Calculated properties

crystal	space group	theory	elastic modulus C<sub>13</sub> [GPa]	elastic modulus C<sub>33</sub> [GPa]	elastic modulus C<sub>44</sub> [GPa]	ν (Hill average)	v<sub>L</sub> (polycrystal) [km s⁻¹]	polycrystalline transverse sound velocity [km s⁻¹]
ScZn<sub>2</sub>Ge	P4/mmm	HSE06	42.48	133.6	62.57	0.215	5.144	3.100
SnGe<sub>3</sub>S<sub>8</sub>	P-4	PBEsol	20.73	37.11	21.06	0.238	3.225	1.891